First-principles data

Task: estimate the r²SCAN result for orthorhombic intermetallic V<sub>3</sub>NiGa<sub>4</sub> [Pmn2<sub>1</sub>, #31].
Answer: closest Ni–Ga contact distance 2.54 Å, closest V–Ga contact distance 2.56 Å and first-neighbor distance r(Ga–Ga) 2.57 Å

Task: estimate the r²SCAN result for tetragonal lithium zinc oxide (Li<sub>10</sub>Zn<sub>4</sub>O<sub>9</sub>) [P4<sub>2</sub>/nmc, #137].
Answer: closest Li–O contact distance 1.88 Å and closest Zn–O contact distance 1.97 Å

Q: What does r²SCAN+rVV10 give for tetragonal CeSbTe [P4/nmm, #129]?
A: The first-neighbor distance r(Sb–Sb) is 3.09 Å and the closest Ce–Te contact distance is 3.21 Å.

Task: estimate the r²SCAN result for trigonal magnesium copper phosphide (MgCu<sub>2</sub>P<sub>2</sub>) [P-3m1, #164].
Answer: closest Cu–P contact distance 2.31 Å and closest Mg–P contact distance 2.72 Å

Q: What does r²SCAN give for LaMg10Ag2 [Fmmm]?
A: The first-neighbor distance r(Ag–Ag) is 2.85 Å, the first-neighbor distance r(Mg–Mg) is 2.85 Å, the closest Mg–Ag contact distance is 2.86 Å and the closest La–Mg contact distance is 3.55 Å.

Q: What does r²SCAN+U give for Lu2CuB4O10 [P21/c]?
A: The closest B–O contact distance is 1.41 Å, the closest Cu–O contact distance is 1.93 Å and the closest Lu–O contact distance is 2.17 Å.

Q: What does r²SCAN give for orthorhombic CuSbOSe [Aem2, #39]?
A: The closest Sb–O contact distance is 2.03 Å and the closest Cu–Se contact distance is 2.40 Å.

Task: estimate the r²SCAN result for monoclinic intermetallic Fe<sub>4</sub>Rh [C2/m, #12].
Answer: first-neighbor distance r(Fe–Fe) 2.45 Å and closest Fe–Rh contact distance 2.53 Å

Q: What does r²SCAN+rVV10 give for C34H28CaN2O8P2 [C2]?
A: The closest C–H contact distance is 1.08 Å, the closest C–N contact distance is 1.34 Å, the first-neighbor distance r(C–C) is 1.38 Å, the closest C–O contact distance is 1.38 Å, the closest P–O contact distance is 1.48 Å and the closest Ca–O contact distance is 2.26 Å.

Q: What does r²SCAN+rVV10 give for monoclinic C<sub>13</sub>H<sub>16</sub>O<sub>3</sub>Si [Cc, #9]?
A: The closest H–C contact distance is 1.08 Å, the closest C–O contact distance is 1.21 Å, the first-neighbor distance r(C–C) is 1.35 Å and the closest Si–C contact distance is 1.87 Å.

Q: What does r²SCAN give for cubic intermetallic LiPdAl<sub>2</sub> [Fm-3m, #225]?
A: The closest Li–Al contact distance is 2.63 Å and the closest Pd–Al contact distance is 2.63 Å.

Task: estimate the r²SCAN+U result for orthorhombic chromium tin fluoride (CrSn<sub>2</sub>F<sub>11</sub>) [Iba2, #45].
Answer: closest Sn–F contact distance 1.89 Å and closest Cr–F contact distance 1.91 Å

Task: estimate the r²SCAN+rVV10 result for monoclinic LiMnP<sub>2</sub>S<sub>6</sub> [C2, #5].
Answer: closest P–S contact distance 2.01 Å, closest Mn–S contact distance 2.38 Å and closest Li–S contact distance 2.60 Å

Q: What does r²SCAN give for hexagonal silver manganese sulfide (AgMnS<sub>2</sub>) [P6<sub>3</sub>/mmc, #194]?
A: The closest Ag–S contact distance is 2.36 Å and the closest Mn–S contact distance is 2.44 Å.

Task: estimate the r²SCAN result for hexagonal lanthanum nickel phosphide (La<sub>2</sub>Ni<sub>12</sub>P<sub>7</sub>) [P-6, #174].
Answer: closest Ni–P contact distance 2.12 Å and closest La–P contact distance 2.96 Å

Q: What does r²SCAN+rVV10 give for cubic cesium protactinium selenide (CsPaSe<sub>3</sub>) [Pm-3m, #221]?
A: The closest Pa–Se contact distance is 2.75 Å and the closest Cs–Se contact distance is 3.89 Å.

Task: estimate the r²SCAN result for monoclinic CdTi(PO<sub>4</sub>)<sub>2</sub> [C2/m, #12].
Answer: closest P–O contact distance 1.50 Å, closest Ti–O contact distance 1.88 Å and closest Cd–O contact distance 2.17 Å

Q: What does r²SCAN+rVV10 give for tetragonal Fr<sub>4</sub>HfPo<sub>4</sub> [I-42m, #121]?
A: The closest Hf–Po contact distance is 2.80 Å and the closest Fr–Po contact distance is 3.99 Å.

Task: estimate the r²SCAN+rVV10 result for triclinic C<sub>30</sub>H<sub>20</sub>Cl<sub>2</sub> [P-1, #2].
Answer: closest C–H contact distance 1.08 Å, first-neighbor distance r(C–C) 1.34 Å and closest C–Cl contact distance 1.74 Å

Task: estimate the r²SCAN+rVV10 result for orthorhombic Ba<sub>5</sub>Te<sub>4</sub>Se [Immm, #71].
Answer: closest Ba–Se contact distance 3.35 Å and closest Ba–Te contact distance 3.46 Å

Q: What does r²SCAN+rVV10 give for cubic cesium tantalum bromide (CsTaBr<sub>6</sub>) [F-43m, #216]?
A: The closest Ta–Br contact distance is 2.52 Å and the closest Cs–Br contact distance is 3.74 Å.

Task: estimate the r²SCAN+rVV10 result for La5Fe2Te2 [Cmce].
Answer: first-neighbor distance r(Fe–Fe) 2.47 Å, closest La–Fe contact distance 3.06 Å and closest La–Te contact distance 3.33 Å

Task: estimate the r²SCAN+rVV10 result for monoclinic intermetallic Ba<sub>12</sub>Pd<sub>5</sub>Cu [C2/m, #12].
Answer: closest Ba–Pd contact distance 3.14 Å and closest Ba–Cu contact distance 3.20 Å

Task: estimate the r²SCAN result for Sr15Ca4Mg [P4/mmm].
Answer: closest Sr–Mg contact distance 3.97 Å, first-neighbor distance r(Sr–Sr) 3.97 Å and closest Sr–Ca contact distance 4.20 Å